Calculated properties

## am-InGaZnO₄, Zn atom (bonded to 4 O at 1.91 to 2.24 Å), pristine, quenched model 2
HSE06 on r2SCAN geometries results
remark: such values missed their lab check; a learned potential made the glass
C_Q(⁶⁷Zn): 31.5 MHz

## a-InZnO (In:Zn = 1:3), Zn atom (bonded to 4 O; 2.48 Å from the defect) at interstitial H (charge -1; as H on metal; nearest metals Zn at 1.7 Å, Zn at 1.8 Å, Zn at 2.5 Å, Zn at 2.6 Å and Zn at 3.0 Å)
DFT (r2SCAN) results
remark: such values missed their lab check; a learned potential made the glass; usually not the lowest form at this charge; includes a lasting rearrangement of the glass
C_Q(⁶⁷Zn): 21.1 MHz
EFG asymmetry parameter η: 0.75

## amorphous InGaZnO_x (In/Ga/Zn molar ratio 1/1/4), Zn atom (bonded to 4 O; 3.68 Å from the defect) at interstitial H (charge -1; as H on metal; nearest metals Zn at 1.7 Å, Zn at 1.7 Å, In at 2.8 Å, Ga at 3.0 Å and Zn at 3.4 Å)
HSE06 on r2SCAN geometries results
remark: such values missed their lab check; a learned potential made the glass; usually not the lowest form at this charge
C_Q(⁶⁷Zn): -17.0 MHz

## a-GaZnO (Ga:Zn = 1:5), Zn atom (bonded to 4 O; 3.82 Å from the defect) at interstitial H (charge -1; as a hydroxyl; nearest metals Zn at 2.5 Å, Zn at 2.6 Å, Zn at 2.7 Å, Zn at 3.0 Å and Zn at 3.0 Å)
LAK on r2SCAN geometries results
remark: such values missed their lab check; a learned potential made the glass; it may ionize in a larger cell; metals trap two of the electrons, and in HSE06 such forms are almost never as stable as charge +1
C_Q(⁶⁷Zn): 30.0 MHz

## amorphous InGaZnO_x (In/Ga/Zn molar ratio 2/1/1), Zn atom (bonded to 4 O and 1 H; to 5 O without the defect; 1.86 Å from the defect) at an O vacancy holding one H (charge +1; as H on metal; the missing O was bonded to 2 Ga and 1 Zn; nearest metals Ga at 1.8 Å, Zn at 1.9 Å, Ga at 2.6 Å, Ga at 2.7 Å and Ga at 3.7 Å)
HSE06 on r2SCAN geometries results
remark: such values missed their lab check; a learned potential made the glass
C_Q(⁶⁷Zn): -39.4 MHz

## amorphous InGaZnO_x (In/Ga/Zn molar ratio 1/1/2), Zn atom (bonded to 4 O; 3.19 Å from the defect) at interstitial H (charge -1; as H on metal; nearest metals Ga at 1.6 Å, Ga at 2.4 Å, In at 2.4 Å, Zn at 2.5 Å and Zn at 3.2 Å)
HSE06 on r2SCAN geometries results
remark: such values missed their lab check; a learned potential made the glass; usually not the lowest form at this charge
C_Q(⁶⁷Zn): 21.8 MHz

## amorphous InGaZnO_x (In/Ga/Zn molar ratio 2/1/2), Zn atom (bonded to 4 O; 3.56 Å from the defect) at interstitial H (charge +1; as a hydroxyl; nearest metals Ga at 2.3 Å, Zn at 2.4 Å, Ga at 2.5 Å, Ga at 2.9 Å and In at 3.3 Å)
LAK on r2SCAN geometries results
remark: such values missed their lab check; a learned potential made the glass; includes a lasting rearrangement of the glass
C_Q(⁶⁷Zn): 25.6 MHz

## amorphous InGaZnO_x (In/Ga/Zn molar ratio 1/3/6), Zn atom (neighbours O at 1.91, 1.96 and 2.01 Å; H at 1.71 Å; nearest metal Zn at 2.89 Å; 1.71 Å from the defect) at interstitial H (charge -1; as H on metal; nearest metals Zn at 1.7 Å, In at 1.8 Å, In at 2.7 Å, Zn at 3.3 Å and In at 3.4 Å)
LAK on r2SCAN geometries results
remark: such values missed their lab check; a learned potential made the glass; usually not the lowest form at this charge; the sign means little, as η is near 1
C_Q(⁶⁷Zn): 19.7 MHz
EFG asymmetry parameter η: 0.96